Simulation summary

PET-OMAD-S (machine-learned potential) predicts that cubic LiRhSc₂ intermetallic (space group Fm-3m) has a shear modulus (Hill average) of 27.05 GPa, a Young's modulus (Hill average) of 73.63 GPa, an elastic constant C11 of 134.2 GPa, an elastic constant C12 of 65.46 GPa, an elastic constant C44 of 23.03 GPa and a Poisson's ratio (Hill average) of 0.361.
PBEsol predicts that trigonal PtCuSn₂ intermetallic (space group P-3m1) (+2% (0001) biaxial strain) has a volume of 19.7 Å³ per atom.
PBE0 gives tetragonal Al4 Bi1 Sb3 (space group P-4m2) a calculated smallest direct gap of 2.174 eV.
PET-OMat-S (machine-learned potential) predicts that tetragonal La2 Ni1 O6 Si1 (space group P4/mmm) has a volume of 11.3 Å³ per atom.
PBEsol predicts that trigonal As1 Bi1 Ca1 Cd2 (space group P3m1) (same cell size and shape as CaMg₂AsBi) has a density of states within about 0.2 eV of the Fermi level of 0.048 states/eV per atom.
EAM (force field) predicts that FeCoCu (space group P3m1) has a volume of 11.6 Å³ per atom.
PBE predicts that cubic Cl1 O4 Tl1 (space group F-43m) (-1.5% (001) biaxial strain) has an electron effective mass of 0.80 electron masses.
SevenNet-l3i5 (machine-learned potential) predicts that cubic RuGa intermetallic (space group Pm-3m) (same cell size and shape as RuSi) has a bulk modulus of 271 GPa.
PBEsol gives tetragonal strontium aluminum zirconium oxide (SrAl₂ZrO₆) (space group P4/mmm) a hole mass (harmonic mean over directions) of 0.780 m_e.
GFN1-xTB (tight binding) predicts that cubic ordered AlSb₀.₂₅As₀.₇₅ (space group P-43m) (+0.75% (001) biaxial strain) has a lowest optical phonon at the zone centre (negative if imaginary) of 13.14 cm⁻¹.
GFN1-xTB (tight binding) predicts that monoclinic ordered In₀.₂₅Ga₀.₅Al₀.₂₅P (space group Pm) has a volume of 22.9 Å³ per atom.
PBEsol gives orthorhombic ordered Sn₀.₇₅Si₀.₂₅O₂ (space group Immm) (+2.25% (001) biaxial strain) a hole mass (harmonic mean over directions) of 1.454 m_e, an energy relative to the unstrained cell of 16.16 meV/atom and a mean in-plane stress, positive in tension of 10.29 GPa.
LDA gives Cu2TlSe2O10 (space group C2/m) a magnetic moment of 0.00 μB per atom.
PBE gives trigonal C5 Si3 Ti2 (space group P3m1) (+1.6% uniaxial strain parallel to [1-100]) (remark: doubtful) a hole mass (harmonic mean over directions) of 0.693 m_e.
PBEsol gives FeSb2S4 (space group Pnma) (remark: doubtful: the gap is so narrow that the bands may be crossed or inverted) a calculated band gap of 0.12 eV.
MACE-MPA-0 (machine-learned potential) gives Sn5Ge3 (space group P-43m) a Vickers hardness (empirical estimate) of 2.048 GPa, a longitudinal speed of sound in a polycrystal of 3.280 km/s, a transverse speed of sound in a polycrystal of 1.565 km/s and an elastic Debye temperature of 167.9 K.
PBE gives rhombohedral ordered KTa₀.₅Nb₀.₅O₃ (space group R3m) an electron effective mass of 0.64 electron masses.
r2SCAN predicts that monoclinic C1 Ge3 (space group C2/m) (remark: without LO-TO splitting) has a highest zone-center phonon of 848 cm⁻¹.
SevenNet-0 (machine-learned potential) gives InB2N3 (space group Fmm2) (remark: doubtful: it includes the strain energy of another functional's geometry) a formation energy of -0.58 eV per atom.
PBEsol predicts that orthorhombic indium gold oxide (InAu₃O₂) (space group Pmma) (+0.75% uniaxial strain parallel to [001]) has a density of states within about 0.4 eV of the Fermi level of 0.208 states/eV per atom, an energy relative to the unstrained cell of 0.017 meV/atom and a uniaxial stress, positive in tension of 0.114 GPa.
PBE gives HfSnO4 (space group P2/c) a volume of 12.6 Å³ per atom.
r²SCAN+rVV10 predicts that trigonal NiIn₂ intermetallic (space group P-3m1) has a density of states within about 0.2 eV of the Fermi level of 0.573 states/eV per atom and a mean Fermi velocity of 6.256 10⁵ m/s.
PBE+D3(BJ) predicts that trigonal ordered MoS₁.₅Se₀.₅ (space group P3m1) (+3.6% uniaxial strain parallel to [1-100]) has a lattice constant a of 3.260 Å, a lattice constant c of 12.17 Å, a density of 5.565 g/cm³, a mean distance to the nearest neighbour of 2.422 Å, a shortest distance from S to its first shell of neighbours of 2.397 Å and a longest distance from S to its first shell of neighbours of 2.438 Å.
r2SCAN predicts that trigonal yttrium scandium aluminum oxide (YScAl₂O₆) (space group P-3m1) (+2.4% (10-10) biaxial strain) has a volume of 11.3 Å³ per atom.
SCAN predicts that rhombohedral indium selenide (InSe) (space group R3m) (+1.5% (0001) biaxial strain, out-of-plane dimension fixed) has a calculated smallest direct gap of 0.369 eV. In the lab, unstrained InSe (rhombohedral, R3m) shows a smallest direct gap of 1.35 eV.
WC predicts that cubic SrIr₂ intermetallic (space group Fd-3m) has a density of states within about 0.2 eV of the Fermi level of 1.022 states/eV per atom.
PET-OMAD-S+D3(BJ) (machine-learned potential) gives CdZn2Te3 (space group C2221) (+0.75% biaxial strain in the (100) plane) a volume of 29.0 Å³ per atom.
PBEsol gives cubic scandium gallium oxide (ScGaO₃) (space group Pm-3m) a formation energy of -2.16 eV per atom.
PET-MAD-S 1.6 (machine-learned potential) predicts that hexagonal Cl2 K1 P1 Pb2 (space group P-6m2) has a bulk modulus of 33 GPa.
MACE-MPA-0 (machine-learned potential) predicts that tetragonal O2 P2 Te1 (space group I4/mmm) has a volume of 14.6 Å³ per atom.
GFN1-xTB (tight binding) gives CuPt-ordered In₀.₅Al₀.₅P a volume of 23.8 Å³ per atom.
LDA predicts that trigonal S5 Se1 Sn6 (space group P-3m1) has a formation energy of -0.47 eV per atom.